DFT results

Q: What does r²SCAN give for B33 HfPt (face: (1 1 1), rich: Pt)?
A: The E_surf of the energetically preferred (111) termination in the Pt-rich limit is 1.72 J/m² and the work function of the most stable (111) termination in the Pt-rich limit is 4.13 eV.